Simulation summary

* Mg-doped Σ7 (321)[-111] symmetric tilt grain boundary in fcc Rh, most stable site, solute coverage of 1 atom per 0.81 nm²: r²SCAN smallest Mg-Rh spacing around the Mg solute 2.65 Å, Q_Bader(Mg solute) 1.62 e, atomic volume of the Mg solute (Voronoi) 15.2 Å3